Ta2Co (space group I4/mcm), (101) surface, thickness t = 3.9 Å; DFT (PBE); E_vac − EF: 4.13 eV
Nb3Te4 (space group P63/m), (0001) surface, thickness t = 5.5 Å; optB88-vdW; E_vac − EF: 4.70 eV
PdNiGe2 (space group Pmc21), (010) surface, 18.0 Å film; DFT (PBEsol); E_vac − EF: 4.38 eV
LuLa, slab cut parallel to the (11-20) plane, approximately 11 Å thick, with Sc on the outermost La sites; r2SCAN meta-GGA; E_vac − EF: 3.25 eV
Pt2GeSi (space group Pmn21), (100) surface, thickness t = 7.3 Å; DFT (PBE); E_vac − EF: 4.73 eV
half-Heusler ScPdSb, (110) surface, thickness t = 6.7 Å; WC (remark: doubtful); E_vac − EF: 3.80 eV
1T-CrTe2 (space group P-3m1), 2D sheet, 1 ML; DFT (PBEsol); E_vac − EF: 5.23 eV
WNi (space group P4/mmm), (110) surface, thickness t = 7.5 Å; AM05; E_vac − EF: 3.97 eV
In4AlN5 (space group C2/m), (110) surface, thickness t = 9.1 Å; PBE+D3(BJ); E_vac − EF: 4.64 eV
Li5Bi (space group R32), (10-10) surface, thickness t = 4.5 Å; DFT (PBEsol); E_vac − EF: 2.31 eV
RuIr (space group P4/mmm), (110) surface, 3.8 Å film; DFT (PBEsol); E_vac − EF: 5.40 eV
TaN (space group P63/mmc), (10-10) surface, thickness t = 5.0 Å; r2SCAN+rVV10; E_vac − EF: 4.54 eV; vs measured: TaN (phase not stated): work function 4.3 eV (film, approximate, gate metal)
WMoGe4 (space group Cmme), (110) surface, thickness t = 8.1 Å; DFT (PBEsol); E_vac − EF: 4.71 eV
Co, slab cut parallel to the (0001) plane, film thickness ~14 Å; vdW-DF-C09; E_vac − EF: 4.88 eV
CrAs, slab cut parallel to the (010) plane, film thickness ~7 Å; r2SCAN meta-GGA; E_vac − EF: 5.05 eV
K5Ba2Sb3, slab cut parallel to the (100) plane, roughly 9 angstroms thick, using the ordered phase's crystallographic axes, outermost potassium atoms replaced by sodium; DFT (PBEsol); E_vac − EF: 2.75 eV